HSE06 predicts that the complex formed by O in an interstitial position and the C self-interstitial (O_{i}–C_{i}) in 4H-SiC (space group #186) (4H polytype, charge +1, spin 1/2, about Cs symmetry, nucleus: C with 1 C at 1.44 Å and 3 Si at 1.85 to 1.92 Å, 1.44 Å from the atom with the most spin) has an isotropic ¹³C hyperfine coupling a of -11.9 MHz, an axial ¹³C hyperfine coupling b (A∥ = a + 2b) of 7.14 MHz, a net spin on the atom (in its Voronoi cell) of 0.069 electrons, a net s spin on the atom (in its PAW sphere) of -0.001 electrons and a net p spin on the atom (in its PAW sphere) of 0.022 electrons.

DD-PBE0 on HSE06 geometries predicts that a substitutional O impurity (O_{C}) in C (space group #227) (charge +1, spin 1/2, about C3v symmetry, nucleus: C with 4 C at 1.48 to 1.54 Å, 1.48 Å from the atom with the most spin, mean of 3 alike) has an isotropic ¹³C hyperfine coupling a of -25.7 MHz, an axial ¹³C hyperfine coupling b (A∥ = a + 2b) of 1.22 MHz and a net spin on the atom (in its Voronoi cell) of -0.001 electrons.